Computed values

| Compound | Space group | Case | Theory | Remark | Result |
|---|---|---|---|---|---|
| Cd2Zn4Se3Te3 | P3m1, #156 | neutral missing Zn atom (site 1 of 4), 36-atom cell, from the pure elements | WC | doubtful: it includes the strain energy of another functional's geometry | defect formation enthalpy ΔHf 1.79 eV |
| nantokite (copper(I) chloride) | - | (110) facet, 7.5 Å film | PBE | - | CBM depth below vacuum 3.86 eV |
| Pb5S3SeTe(11-20) surface | R3m, #160 | 8.6 Å film | PET-OMat-S (machine-learned potential) | - | surface energy per unit area 0.21 J/m2 |
| ScZnAlO4 | R3m | - | rigid-ion Morse (force field) | - | polycrystalline shear modulus in the Voigt-Reuss-Hill approximation 72.03 GPa; isotropic Young's modulus in the Voigt–Reuss–Hill (VRH) scheme 193.1 GPa; stiffness matrix element C11 295.1 GPa; stiffness matrix element C12 162.0 GPa; stiffness matrix element C13 151.2 GPa; stiffness matrix element C33 292.0 GPa |